{"compound": "bare h-La2O3(0001) slab", "system": "ligand transfer O* + SF4 → O-SF3* + F*, which hands F to a top La atom (originally bonded to 6 O), A = 1.20 nm² per surface cell", "method": "r2SCAN+rVV10", "d(F–La) of the new bond in the product [Å]": 2.48, "d(S–O) of the new bond in the product [Å]": 1.59}